crystal & symmetry & case & method & remark & result \\
\hline
water molecule taken up intact or as two OH groups by an amorphous oxide of indium, gallium and zinc in the atomic ratio 3:1:1 & - & at a site beside a void where it rests at charge 0 as two hydroxyls, with O bonded to In at 2.15 Å, In at 2.18 Å, Zn at 2.24 Å, and O bonded to In at 2.12 Å, In at 2.29 Å, Fermi level at the conduction band minimum, against water vapour & HISS & a learned potential made the glass; not checked against measurements, and a related check on crystals missed; without dispersion; one site in one model & formation energy (charge 0) -1.37 eV \\
Ta(CH2)(CH3) adsorbed on Al-terminated Al3Ta(110) & - & - & rev-vdW-DF2 & this method missed its lab check & formation energy (against Ta(s), CH4(g) and H2(g)) 2.13 eV \\
O vacancy near the Al$_{2}$O$_{3}$/As-terminated In$_{0.5}$Ga$_{0.5}$As(001) interface & - & 1.0 Å into the amorphous Al2O3 from interface 1, the upper As-terminated (001) face of In0.5Ga0.5As against Al2O3, at a site bonded to 3 Al, Fermi level at the VBM of In0.5Ga0.5As, against O2 molecules & HISS & one site in one model; includes a wider rearrangement of the stack; not converged with the cell's size; not checked against measurements & formation energy (charge 0) 5.08 eV \\
Ru(10$\bar{1}$1) with adsorbed CCCHCO & - & - & rev-vdW-DF2 & this method missed its lab check & formation energy (against CH4(g), H2O(g) and H2(g)) 4.18 eV \\
Ni(111) with adsorbed CH$_{3}$N(C)CH$_{2}$ & - & - & optB88-vdW//rev-vdW-DF2 & the same calculation in rev-vdW-DF2 missed its lab check & formation energy (against CH4(g), NH3(g) and H2(g)) 3.34 eV \\
Co(C$_{2}$H$_{4}$)Cl/CoAl(110) with mixed Al/Co termination & - & - & r2SCAN+rVV10//rev-vdW-DF2 & the same calculation in rev-vdW-DF2 missed its lab check; the slab's lower magnetic state isn't used & formation energy (against Co(s), CH4(g), HCl(g) and H2(g)) 0.85 eV \\
Ni(CO)3 adsorbed on Ni/Si-terminated NiSi(111) precovered with 5.2 Si per nm² & - & 1.16 nm² cell & rev-vdW-DF2 & this method missed its lab check on clean surfaces & formation energy (against Ni(s), CH4(g), H2O(g) and H2(g)) 4.97 eV \\
nitrogen incorporated in place of oxygen in an amorphous oxide of In, Ga and Zn in the atomic ratio 5:1:3 & - & at an O site originally bonded to Zn at 2.10 Å, In at 2.10 Å, In at 2.12 Å, In at 2.33 Å, Fermi level at the conduction band minimum, against ½N2 and ½O2 & HISS & a learned potential made the glass; not checked against measurements, and a related check on crystals missed; one site in one model & formation energy (charge +1) 6.70 eV; formation energy (charge -1) 3.86 eV \\
TaSi$_{2}$ & P6$_{2}$22 & Vac$_{Si}^{×}$ center, rich limits set by the pure elements or spontaneous vacancies, ignoring other compounds & optB86b-vdW on r2SCAN geometries & not checked against measurements & formation energy (Ta-rich) 1.29 eV; formation energy (Si-rich) 1.97 eV \\
N(CH3)2 adsorbed on Si-terminated C54-TiSi2(111) precovered with 8.8 Si per nm² & - & 1.36 nm² cell & optB88-vdW//rev-vdW-DF2 & the same calculation in rev-vdW-DF2 missed its lab check on clean surfaces & formation energy (against CH4(g), NH3(g) and H2(g)) 1.02 eV; change in adsorption energy from the clean surface (positive if weaker) 0.11 eV \\
adsorbed Ta(HCl)(NH$_{2}$) species on the N-terminated (10$\bar{1}$1) facet of ε-phase TaN & - & - & rev-vdW-DF2 & this method missed its lab check; some starts fell apart, so it may be short-lived & formation energy (against Ta(s), HCl(g), NH3(g) and H2(g)) -1.13 eV \\
Mo(111) with adsorbed CHCHCHCH(CH)O & - & - & rev-vdW-DF2 & this method missed its lab check & formation energy (against CH4(g), H2O(g) and H2(g)) 3.58 eV \\
interstitial F in amorphous InGaZnO4 & - & at a site where it rests at charge -1 as a fluoride ion, with F bonded to Ga at 1.92 Å, Zn at 2.12 Å, Fermi level at the conduction band minimum, against ½F2 & DD-PBE0 & a learned potential made the glass; not checked against measurements; one site in one model & formation energy (charge -1) -3.59 eV \\
Ir(211) with adsorbed CHCH$_{2}$CH$_{2}$C & - & - & RPBE//rev-vdW-DF2 & the same calculation in rev-vdW-DF2 missed its lab check & formation energy (against CH4(g) and H2(g)) 3.79 eV \\
amorphous gallium zinc oxide (1:5 Ga:Zn) with one O replaced by Cl & - & at an O site originally bonded to Ga at 1.82 Å, Ga at 1.84 Å, Zn at 1.98 Å, Fermi level at the conduction band minimum, against ½Cl2 and ½O2 & HSE & a learned potential made the glass; not checked against measurements; one site in one model; the ion has left its site, so it's more like an interstitial near a neutral vacancy & formation energy (charge -1) 1.89 eV \\
MoF adsorbed on Mo/N-terminated β-Mo2N(001) & - & - & RPBE//rev-vdW-DF2 & the same calculation in rev-vdW-DF2 missed its lab check & formation energy (against Mo(s), HF(g) and H2(g)) 0.08 eV \\
SiI$_{3}$/CoSi(100) with mixed Co/Si termination & - & - & RPBE//rev-vdW-DF2 & the same calculation in rev-vdW-DF2 missed its lab check; some starts fell apart, so it may be short-lived & formation energy (against HI(g), SiH4(g) and H2(g)) -3.17 eV \\
MoHCp adsorbed on Mo/Si-terminated tetragonal MoSi2(110) & - & - & optB88-vdW//rev-vdW-DF2 & the same calculation in rev-vdW-DF2 missed its lab check & formation energy (against Mo(s), CH4(g) and H2(g)) 3.96 eV \\
CHOH on Cl/Rh(111) at an Cl precoverage of 6.0 atoms/nm² & - & 1.01 nm² cell & optB88-vdW//rev-vdW-DF2 & the same calculation in rev-vdW-DF2 missed its lab check on clean surfaces & formation energy (against CH4(g), H2O(g) and H2(g)) 1.23 eV; change in adsorption energy from the clean surface (positive if weaker) 0.03 eV \\
Cu(111) with adsorbed CCCHCCHO & - & - & optB88-vdW//rev-vdW-DF2 & the same calculation in rev-vdW-DF2 missed its lab check & formation energy (against CH4(g), H2O(g) and H2(g)) 8.40 eV \\
CH3N(CH2)NH2 adsorbed on Co(0001) & - & - & RPBE//rev-vdW-DF2 & the same calculation in rev-vdW-DF2 missed its lab check & formation energy (against CH4(g), NH3(g) and H2(g)) 4.35 eV \\
nitrogen incorporated in place of oxygen in an amorphous oxide of In, Ga and Zn in the atomic ratio 2:2:1 & - & at an O site originally bonded to Ga at 1.85 Å, Ga at 1.86 Å, In at 2.25 Å, Fermi level at the conduction band minimum, against ½N2 and ½O2 & HSE & a learned potential made the glass; not checked against measurements, and a related check on crystals missed; one site in one model & formation energy (charge +1) 5.81 eV; formation energy (charge -1) 4.09 eV \\
F on O's site in amorphous In-Ga-Zn oxide (In:Ga:Zn = 1:1:4) & - & at an O site originally bonded to Ga at 1.86 Å, Zn at 2.06 Å, In at 2.09 Å, Fermi level at the conduction band minimum, against ½F2 and ½O2 & HSE & a learned potential made the glass; not checked against measurements; one site in one model; may include the glass's own relaxation; includes a lasting rearrangement of the glass & formation energy (charge -1) 0.94 eV \\
CCCCC adsorbed on Al-terminated Al3Ti(110) & - & - & r2SCAN+rVV10//rev-vdW-DF2 & the same calculation in rev-vdW-DF2 missed its lab check & formation energy (against CH4(g) and H2(g)) 9.40 eV \\